Simulation summary

chalcopyrite zinc tin nitride, neutral Sn vacancy (V_Sn), Sn-rich by r²SCAN => defect formation enthalpy ΔHf 4.90 eV
P4Pd2Sr (Fddd), neutral Pd vacancy (V_Pd), Pd-rich by r²SCAN => defect formation enthalpy ΔHf 1.39 eV
ScNiAl2 (Cmcm), neutral Al vacancy, Al-rich by r²SCAN => defect formation enthalpy ΔHf 2.94 eV
Cd2MgO3 (Cmc21), neutral O vacancy (V_O), site 8b at 0.15 0.32 0.9, O-rich by r²SCAN => defect formation enthalpy ΔHf 3.29 eV
Ge3V5 (I4/mcm), neutral Ge vacancy (Vac_Ge), site 4a at 0 0 0.25, Ge-rich by r²SCAN => defect formation enthalpy ΔHf 1.69 eV
Ba2Nb15O32 (R-3), neutral Ba vacancy (V_Ba), Ba-rich by r²SCAN => defect formation enthalpy ΔHf 4.63 eV
Co4Ga3Al (P4/mmm), neutral Ga vacancy, site 1c at 0.5 0.5 0, Ga-rich by r²SCAN (remark: ends as Co on Ga's site beside a vacancy of Co) => defect formation enthalpy ΔHf 1.19 eV
Ruddlesden-Popper distrontium stannate (I4/mmm), neutral O vacancy (V_O), site 4c at 0 0.5 0, O-rich by r²SCAN => defect formation enthalpy ΔHf 4.65 eV
L12 Pd3V, neutral vanadium vacancy (Vac_V), V-rich by r²SCAN => defect formation enthalpy ΔHf 1.56 eV
Nb4BC2 (Cmcm), neutral C vacancy, C-rich by r²SCAN => defect formation enthalpy ΔHf 1.94 eV
magnesium selenate (Cmcm), neutral O vacancy (V_O), site 8f at 0 0.24 0.04, O-rich by r²SCAN => defect formation enthalpy ΔHf 0.99 eV
Ca2Pd2Pt7Sr (R-3m), neutral Ca vacancy (V_Ca), Ca-rich by r²SCAN => defect formation enthalpy ΔHf 3.61 eV